Relaxed structures from a DFT study of interstitial Zn at the Ga core of the 30° Shockley partial in GaSb (F-43m)

They can include metastable forms and reference structures, such as a clean host or a free molecule. Learned potentials proposed many of the starting structures, and made any amorphous part.

The defect in the perfect supercell (Ga288Sb288Zn, charge +1, net moment 1 μB), relaxed in r2SCAN:
577
Lattice="22.5373 -21.2484 0 22.5373 21.2484 0 0 0 17.3492" pbc="T T T"
Sb 22.537 -18.591 0
Ga 25.041 -17.708 0
Sb 25.038 -15.052 0
Sb 17.529 -15.048 0
Ga 20.033 -14.164 0
Ga 27.541 -14.169 0.002
Sb 12.521 -11.509 0
Sb 20.031 -11.509 -0.001
Sb 27.53 -11.512 0.002
Ga 15.025 -10.624 -0.001
Ga 22.534 -10.623 -0.001
Ga 30.027 -10.62 0.015
Sb 15.025 -7.968 -0.001
Sb 22.535 -7.968 -0.001
Sb 30.039 -7.966 -0.001
Ga 10.018 -7.084 0
Ga 17.528 -7.084 -0.001
Ga 25.036 -7.081 -0.001
Ga 32.535 -7.069 0.023
Sb 10.017 -4.429 0
Sb 17.528 -4.428 -0.001
Sb 25.038 -4.426 -0.002
Sb 32.549 -4.416 0
Sb 40.07 -4.415 0.003
Ga 5.012 -3.542 0
Ga 12.521 -3.545 -0.001
Ga 20.032 -3.543 -0.001
Ga 27.54 -3.538 -0.001
Ga 35.047 -3.52 0.014
Sb 5.009 -0.886 0
Sb 12.521 -0.889 0
Sb 20.033 -0.887 -0.001
Sb 27.543 -0.883 -0.001
Sb 35.055 -0.869 0.004
Sb 42.573 -0.88 0.001
Ga 0.004 0.002 0
Ga 7.513 -0.005 0
Ga 15.025 -0.008 0
Ga 22.536 -0.001 -0.001
Ga 30.046 0.003 0
Ga 37.563 0.008 0.003
Sb 15.026 2.649 0.001
Sb 7.51 2.652 0
Sb 22.539 2.655 0
Sb 30.049 2.658 0
Sb 37.563 2.662 0.001
Ga 10.014 3.531 0.001
Ga 17.531 3.531 -0.001
Ga 25.042 3.541 0
Ga 32.552 3.545 0
Ga 40.067 3.546 0
Sb 10.009 6.189 0.002
Sb 17.536 6.19 0.002
Sb 25.044 6.197 0.001
Sb 32.554 6.2 0
Ga 12.519 7.048 -0.002
Ga 20.04 7.079 -0.001
Ga 27.548 7.083 0.001
Ga 35.058 7.084 0
Sb 12.507 9.72 0.02
Sb 20.043 9.736 0.003
Sb 27.548 9.739 0.001
Ga 22.549 10.627 0
Ga 30.052 10.625 0
Sb 15.038 13.298 0.021
Sb 22.544 13.282 0.003
Sb 30.051 13.28 0
Ga 17.56 14.18 -0.001
Ga 25.049 14.168 0.001
Sb 25.044 16.823 0
Ga 20.042 17.714 0.001
Ga 15.063 10.597 0.066
Ga 21.285 -17.705 2.169
Sb 21.283 -15.05 2.169
Sb 28.793 -15.054 2.169
Ga 16.277 -14.163 2.169
Ga 23.787 -14.166 2.169
Sb 16.276 -11.508 2.168
Sb 23.782 -11.51 2.17
Sb 31.292 -11.514 2.171
Ga 11.27 -10.625 2.168
Ga 18.78 -10.623 2.168
Ga 26.283 -10.623 2.172
Ga 33.786 -10.612 2.191
Sb 11.269 -7.969 2.168
Sb 18.78 -7.968 2.168
Sb 26.287 -7.968 2.168
Sb 33.798 -7.961 2.177
Ga 13.773 -7.084 2.168
Ga 21.283 -7.083 2.167
Ga 28.788 -7.079 2.171
Ga 36.294 -7.068 2.192
Sb 6.262 -4.428 2.169
Sb 13.773 -4.429 2.168
Sb 21.284 -4.428 2.167
Sb 28.793 -4.424 2.167
Sb 36.31 -4.415 2.171
Ga 8.766 -3.545 2.168
Ga 16.276 -3.545 2.168
Ga 23.786 -3.541 2.167
Ga 31.294 -3.535 2.172
Ga 38.817 -3.533 2.173
Sb 1.254 -0.884 2.169
Sb 8.764 -0.889 2.169
Sb 16.277 -0.889 2.169
Sb 23.788 -0.885 2.167
Sb 31.299 -0.881 2.169
Sb 38.815 -0.88 2.17
Ga 3.758 -0.001 2.169
Ga 11.268 -0.007 2.168
Ga 18.781 -0.004 2.168
Ga 26.291 0.001 2.167
Ga 33.801 0.009 2.173
Ga 41.32 0.004 2.17
Sb 3.755 2.655 2.169
Sb 11.268 2.65 2.17
Sb 18.783 2.652 2.168
Sb 26.294 2.656 2.168
Sb 33.805 2.663 2.17
Sb 41.318 2.659 2.169
Ga 6.259 3.538 2.169
Ga 13.772 3.53 2.169
Ga 21.287 3.539 2.168
Ga 28.797 3.543 2.168
Ga 36.31 3.546 2.17
Sb 13.773 6.189 2.174
Sb 21.289 6.196 2.169
Sb 28.799 6.198 2.169
Sb 36.31 6.2 2.169
Ga 8.759 7.077 2.172
Ga 16.282 7.055 2.176
Ga 23.793 7.082 2.169
Ga 31.303 7.084 2.169
Sb 16.315 9.711 2.224
Sb 23.794 9.738 2.17
Sb 31.303 9.739 2.168
Ga 18.809 10.63 2.176
Ga 26.298 10.625 2.169
Sb 18.788 13.284 2.175
Sb 26.297 13.28 2.17
Ga 21.295 14.171 2.171
Ga 28.801 14.165 2.169
Sb 21.289 16.825 2.17
Ga 23.795 17.709 2.169
Sb 22.537 -18.591 4.337
Ga 25.041 -17.707 4.337
Sb 25.039 -15.052 4.337
Sb 17.529 -15.049 4.337
Ga 20.032 -14.164 4.337
Ga 27.542 -14.167 4.338
Sb 12.521 -11.509 4.337
Sb 20.03 -11.509 4.337
Sb 27.54 -11.511 4.337
Ga 15.024 -10.624 4.337
Ga 22.533 -10.623 4.338
Ga 30.041 -10.622 4.34
Sb 15.025 -7.969 4.337
Sb 22.534 -7.968 4.337
Sb 30.043 -7.967 4.336
Ga 10.018 -7.085 4.337
Ga 17.528 -7.083 4.337
Ga 25.036 -7.08 4.337
Ga 32.542 -7.074 4.345
Sb 10.017 -4.429 4.337
Sb 17.528 -4.428 4.337
Sb 25.038 -4.426 4.336
Sb 32.55 -4.42 4.338
Sb 40.069 -4.42 4.339
Ga 5.011 -3.542 4.337
Ga 12.521 -3.545 4.337
Ga 20.032 -3.543 4.336
Ga 27.541 -3.538 4.336
Ga 35.053 -3.533 4.341
Sb 5.009 -0.886 4.337
Sb 12.521 -0.889 4.337
Sb 20.034 -0.888 4.335
Sb 27.543 -0.884 4.336
Sb 35.057 -0.879 4.338
Sb 42.572 -0.881 4.338
Ga 0.002 0.002 4.338
Ga 7.513 -0.003 4.337
Ga 15.024 -0.006 4.337
Ga 22.537 -0.001 4.336
Ga 30.046 0.004 4.338
Ga 37.562 0.005 4.338
Sb 7.511 2.653 4.337
Sb 15.026 2.651 4.338
Sb 22.539 2.655 4.336
Sb 30.049 2.658 4.338
Sb 37.562 2.66 4.337
Ga 10.014 3.535 4.337
Ga 17.532 3.53 4.34
Ga 25.042 3.541 4.337
Ga 32.552 3.545 4.339
Ga 40.066 3.545 4.337
Sb 10.013 6.192 4.338
Sb 17.536 6.186 4.345
Sb 25.044 6.197 4.337
Sb 32.554 6.2 4.338
Ga 12.515 7.077 4.339
Ga 20.038 7.08 4.338
Ga 27.548 7.083 4.337
Ga 35.058 7.084 4.337
Sb 12.52 9.734 4.34
Sb 20.046 9.737 4.345
Sb 27.549 9.738 4.337
Ga 22.549 10.627 4.341
Ga 30.053 10.624 4.337
Sb 15.03 13.284 4.341
Sb 22.542 13.282 4.34
Sb 30.051 13.279 4.337
Ga 17.534 14.175 4.34
Ga 25.047 14.167 4.338
Sb 25.044 16.822 4.338
Ga 20.038 17.713 4.338
Ga 15.018 10.63 4.352
Ga 21.285 -17.705 6.506
Sb 28.794 -15.054 6.505
Sb 21.284 -15.05 6.505
Ga 16.277 -14.163 6.506
Ga 23.788 -14.165 6.505
Sb 16.276 -11.508 6.505
Sb 23.786 -11.51 6.505
Sb 31.297 -11.512 6.504
Ga 11.27 -10.624 6.506
Ga 18.779 -10.623 6.505
Ga 26.288 -10.623 6.505
Ga 33.797 -10.621 6.504
Sb 11.269 -7.969 6.506
Sb 18.78 -7.968 6.505
Sb 26.288 -7.968 6.504
Sb 33.804 -7.966 6.504
Ga 13.773 -7.084 6.505
Ga 21.282 -7.082 6.505
Ga 28.789 -7.079 6.504
Ga 36.305 -7.075 6.505
Sb 6.262 -4.428 6.506
Sb 13.773 -4.429 6.505
Sb 21.284 -4.427 6.505
Sb 28.794 -4.424 6.504
Sb 36.311 -4.421 6.505
Ga 8.766 -3.544 6.505
Ga 16.276 -3.544 6.505
Ga 23.786 -3.54 6.505
Ga 31.295 -3.534 6.504
Ga 38.815 -3.534 6.506
Sb 1.253 -0.884 6.506
Sb 8.765 -0.888 6.505
Sb 16.277 -0.888 6.505
Sb 23.788 -0.885 6.505
Sb 31.299 -0.881 6.506
Sb 38.815 -0.88 6.506
Ga 3.758 -0.001 6.506
Ga 11.268 -0.005 6.505
Ga 18.782 -0.008 6.505
Ga 26.291 0.001 6.505
Ga 33.803 0.006 6.506
Ga 41.32 0.005 6.506
Sb 18.786 2.647 6.505
Sb 3.755 2.655 6.505
Sb 11.268 2.652 6.505
Sb 26.294 2.656 6.505
Sb 33.806 2.66 6.506
Sb 41.318 2.659 6.506
Ga 6.259 3.538 6.505
Ga 13.771 3.535 6.505
Ga 21.288 3.538 6.505
Ga 28.797 3.543 6.506
Ga 36.31 3.545 6.506
Sb 13.772 6.193 6.505
Sb 21.289 6.195 6.505
Sb 28.798 6.198 6.506
Sb 36.31 6.2 6.506
Ga 8.759 7.08 6.505
Ga 16.275 7.077 6.505
Ga 23.793 7.082 6.506
Ga 31.302 7.085 6.506
Sb 16.283 9.735 6.504
Sb 23.8 9.738 6.506
Sb 31.303 9.739 6.506
Ga 18.786 10.63 6.506
Ga 26.302 10.625 6.506
Sb 18.785 13.284 6.506
Sb 26.297 13.28 6.506
Ga 21.291 14.17 6.506
Ga 28.801 14.165 6.506
Sb 21.288 16.825 6.506
Ga 23.793 17.709 6.506
Sb 22.537 -18.591 8.674
Ga 25.041 -17.707 8.674
Sb 25.039 -15.052 8.674
Sb 17.529 -15.048 8.674
Ga 20.032 -14.164 8.674
Ga 27.542 -14.167 8.673
Sb 12.521 -11.509 8.675
Sb 20.03 -11.509 8.674
Sb 27.54 -11.511 8.673
Ga 15.025 -10.623 8.674
Ga 22.532 -10.623 8.672
Ga 30.041 -10.622 8.668
Sb 15.024 -7.968 8.674
Sb 22.534 -7.968 8.674
Sb 30.043 -7.967 8.671
Ga 10.018 -7.084 8.674
Ga 17.528 -7.083 8.674
Ga 25.036 -7.081 8.672
Ga 32.542 -7.073 8.663
Sb 10.017 -4.429 8.674
Sb 17.528 -4.427 8.674
Sb 25.038 -4.426 8.673
Sb 32.551 -4.42 8.671
Sb 40.069 -4.42 8.673
Ga 5.011 -3.542 8.674
Ga 12.521 -3.545 8.674
Ga 20.032 -3.543 8.674
Ga 27.541 -3.539 8.672
Ga 35.053 -3.532 8.669
Sb 5.009 -0.886 8.674
Sb 12.521 -0.888 8.674
Sb 20.034 -0.888 8.675
Sb 27.544 -0.884 8.674
Sb 35.058 -0.878 8.674
Sb 42.572 -0.881 8.674
Ga 0.002 0.002 8.674
Ga 7.513 -0.003 8.674
Ga 15.024 -0.005 8.674
Ga 22.537 -0.001 8.674
Ga 30.046 0.004 8.674
Ga 37.562 0.006 8.674
Sb 7.511 2.653 8.674
Sb 15.026 2.652 8.672
Sb 22.539 2.655 8.674
Sb 30.049 2.659 8.675
Sb 37.562 2.661 8.675
Ga 10.014 3.536 8.673
Ga 17.532 3.531 8.67
Ga 25.043 3.541 8.674
Ga 32.552 3.546 8.673
Ga 40.067 3.545 8.674
Sb 10.013 6.193 8.672
Sb 17.536 6.187 8.666
Sb 25.044 6.197 8.675
Sb 32.554 6.2 8.675
Ga 12.515 7.078 8.67
Ga 20.038 7.08 8.673
Ga 27.548 7.083 8.675
Ga 35.059 7.085 8.674
Sb 12.519 9.735 8.669
Sb 20.046 9.737 8.667
Sb 27.549 9.738 8.676
Ga 15.018 10.63 8.655
Ga 22.549 10.626 8.672
Ga 30.053 10.624 8.675
Sb 15.029 13.285 8.669
Sb 22.542 13.281 8.674
Sb 30.052 13.279 8.675
Ga 17.533 14.175 8.672
Ga 25.047 14.168 8.674
Sb 25.044 16.822 8.674
Ga 20.038 17.712 8.674
Ga 21.285 -17.706 10.842
Sb 21.283 -15.05 10.843
Sb 28.794 -15.054 10.841
Ga 16.277 -14.163 10.843
Ga 23.787 -14.166 10.842
Sb 16.276 -11.508 10.843
Sb 23.782 -11.51 10.841
Sb 31.291 -11.513 10.838
Ga 11.27 -10.624 10.843
Ga 18.78 -10.623 10.843
Ga 26.282 -10.623 10.837
Ga 33.786 -10.61 10.818
Sb 11.269 -7.969 10.843
Sb 18.78 -7.968 10.843
Sb 26.287 -7.968 10.841
Sb 33.797 -7.96 10.831
Ga 13.773 -7.084 10.843
Ga 21.283 -7.083 10.842
Ga 28.789 -7.079 10.837
Ga 36.293 -7.067 10.818
Sb 6.262 -4.428 10.843
Sb 13.773 -4.428 10.843
Sb 21.284 -4.428 10.842
Sb 28.793 -4.424 10.841
Sb 36.31 -4.414 10.839
Ga 8.766 -3.544 10.843
Ga 16.276 -3.544 10.842
Ga 23.787 -3.541 10.842
Ga 31.295 -3.534 10.838
Ga 38.817 -3.532 10.839
Sb 1.254 -0.884 10.842
Sb 8.765 -0.888 10.842
Sb 16.277 -0.888 10.842
Sb 23.789 -0.885 10.842
Sb 31.299 -0.88 10.842
Sb 38.815 -0.879 10.842
Ga 3.758 0 10.842
Ga 11.268 -0.006 10.842
Ga 18.781 -0.004 10.842
Ga 26.292 0.001 10.842
Ga 33.801 0.011 10.838
Ga 41.321 0.005 10.842
Sb 3.756 2.655 10.842
Sb 11.268 2.651 10.841
Sb 18.784 2.653 10.841
Sb 26.294 2.657 10.843
Sb 33.805 2.664 10.842
Sb 41.318 2.659 10.843
Ga 6.259 3.538 10.842
Ga 13.772 3.531 10.841
Ga 21.287 3.539 10.842
Ga 28.797 3.543 10.844
Ga 36.31 3.546 10.842
Sb 13.773 6.191 10.835
Sb 21.289 6.195 10.842
Sb 28.799 6.198 10.844
Sb 36.31 6.201 10.843
Ga 8.759 7.078 10.838
Ga 16.282 7.056 10.834
Ga 23.793 7.082 10.843
Ga 31.303 7.085 10.844
Sb 16.315 9.713 10.784
Sb 23.794 9.738 10.842
Sb 31.304 9.739 10.844
Ga 18.809 10.63 10.835
Ga 26.299 10.625 10.844
Sb 18.788 13.284 10.837
Sb 26.297 13.28 10.843
Ga 21.295 14.171 10.843
Ga 28.801 14.165 10.843
Sb 21.289 16.825 10.842
Ga 23.795 17.709 10.843
Ga 15.064 10.6 12.942
Sb 22.537 -18.591 13.011
Ga 25.041 -17.708 13.011
Sb 25.038 -15.052 13.011
Sb 17.529 -15.048 13.012
Ga 20.033 -14.164 13.011
Ga 27.541 -14.168 13.008
Sb 12.521 -11.509 13.012
Sb 20.031 -11.509 13.011
Sb 27.53 -11.512 13.007
Ga 15.025 -10.623 13.012
Ga 22.534 -10.623 13.011
Ga 30.025 -10.62 12.993
Sb 15.025 -7.968 13.011
Sb 22.534 -7.968 13.011
Sb 30.039 -7.966 13.009
Ga 10.018 -7.084 13.012
Ga 17.528 -7.083 13.011
Ga 25.036 -7.081 13.01
Ga 32.536 -7.069 12.985
Sb 10.017 -4.428 13.011
Sb 17.529 -4.428 13.011
Sb 25.038 -4.426 13.01
Sb 32.549 -4.416 13.01
Sb 40.071 -4.414 13.009
Ga 5.011 -3.542 13.011
Ga 12.521 -3.544 13.011
Ga 20.032 -3.543 13.011
Ga 27.54 -3.538 13.009
Ga 35.047 -3.518 12.996
Sb 5.009 -0.887 13.011
Sb 12.521 -0.888 13.011
Sb 20.034 -0.887 13.011
Sb 27.544 -0.883 13.011
Sb 35.055 -0.868 13.008
Sb 42.573 -0.88 13.011
Ga 0.004 0.002 13.011
Ga 7.513 -0.004 13.011
Ga 15.025 -0.007 13.011
Ga 22.537 -0.001 13.011
Ga 30.047 0.004 13.011
Ga 37.564 0.009 13.01
Sb 7.51 2.652 13.011
Sb 15.027 2.651 13.009
Sb 22.539 2.655 13.011
Sb 30.049 2.658 13.012
Sb 37.563 2.662 13.011
Ga 10.015 3.531 13.01
Ga 17.531 3.532 13.011
Ga 25.042 3.541 13.011
Ga 32.553 3.546 13.012
Ga 40.068 3.546 13.011
Sb 10.008 6.189 13.008
Sb 17.537 6.191 13.008
Sb 25.044 6.197 13.012
Sb 32.554 6.2 13.012
Ga 12.519 7.048 13.011
Ga 20.041 7.079 13.012
Ga 27.548 7.084 13.012
Ga 35.058 7.085 13.012
Sb 12.507 9.72 12.988
Sb 20.043 9.736 13.008
Sb 27.549 9.739 13.012
Ga 22.549 10.626 13.012
Ga 30.053 10.625 13.012
Sb 15.038 13.301 12.989
Sb 22.544 13.281 13.011
Sb 30.051 13.28 13.012
Ga 17.56 14.181 13.012
Ga 25.049 14.168 13.011
Sb 25.044 16.822 13.012
Ga 20.042 17.714 13.011
Ga 21.288 -17.703 15.18
Sb 28.784 -15.062 15.18
Sb 21.285 -15.049 15.18
Ga 16.277 -14.164 15.18
Ga 23.789 -14.165 15.18
Sb 16.276 -11.508 15.18
Sb 23.785 -11.509 15.18
Sb 31.229 -11.536 15.178
Ga 33.724 -10.651 15.18
Ga 11.27 -10.624 15.18
Ga 18.78 -10.624 15.18
Ga 26.286 -10.622 15.179
Sb 11.269 -7.969 15.18
Sb 18.779 -7.968 15.18
Sb 26.288 -7.967 15.179
Sb 33.78 -7.951 15.179
Ga 13.773 -7.084 15.18
Ga 21.282 -7.083 15.179
Ga 28.788 -7.077 15.178
Ga 36.308 -7.003 15.181
Sb 6.262 -4.428 15.18
Sb 13.773 -4.428 15.18
Sb 21.284 -4.427 15.179
Sb 28.792 -4.423 15.179
Sb 36.31 -4.355 15.179
Ga 8.766 -3.544 15.18
Ga 16.276 -3.544 15.18
Ga 23.786 -3.541 15.179
Ga 31.293 -3.535 15.179
Ga 38.833 -3.519 15.181
Sb 1.253 -0.885 15.18
Sb 8.764 -0.889 15.18
Sb 16.277 -0.888 15.18
Sb 23.788 -0.885 15.179
Sb 31.3 -0.881 15.18
Sb 38.819 -0.868 15.181
Ga 3.757 -0.003 15.18
Ga 11.268 -0.008 15.18
Ga 18.782 -0.005 15.18
Ga 26.291 0.002 15.179
Ga 33.802 0.008 15.181
Ga 41.326 0.01 15.181
Sb 11.266 2.649 15.18
Sb 3.752 2.652 15.18
Sb 18.784 2.652 15.179
Sb 26.294 2.657 15.18
Sb 33.805 2.662 15.181
Sb 41.321 2.663 15.18
Ga 6.256 3.531 15.18
Ga 13.772 3.52 15.18
Ga 21.288 3.538 15.18
Ga 28.797 3.543 15.18
Ga 36.31 3.545 15.181
Sb 13.772 6.179 15.18
Sb 21.29 6.195 15.18
Sb 28.799 6.198 15.181
Sb 36.31 6.2 15.18
Ga 16.276 7.049 15.179
Ga 8.751 7.056 15.18
Ga 23.794 7.082 15.181
Ga 31.302 7.085 15.181
Sb 16.304 9.721 15.179
Sb 23.795 9.738 15.181
Sb 31.303 9.74 15.181
Ga 18.814 10.638 15.18
Ga 26.3 10.625 15.181
Zn 13.776 11.5 15.177
Sb 18.797 13.288 15.18
Sb 26.297 13.28 15.181
Ga 21.304 14.174 15.181
Ga 28.801 14.165 15.181
Sb 21.29 16.827 15.181
Ga 23.795 17.709 15.181
